DFT results

With DD-PBE0 on HSE06 geometries, we obtain for vanadium (V, which isn't a vacancy) on Si's site next to a vacancy of Si in 4H-SiC (P63mc) (4H polytype, charge -2, spin 1/2, on the hexagonal site of Si and the quasi-cubic site of Si, about C1 symmetry, nucleus: C with 3 Si at 1.79 to 1.81 Å, 3.31 Å from the atom with the most spin) (remark: the ground state is unsure) a ¹³C isotropic hyperfine parameter a_iso of 60.2 MHz, an anisotropic ¹³C HFC A_aniso (A∥ = A_iso + 2A_aniso) of 19.4 MHz and a Voronoi spin population of the atom of 0.213 electrons.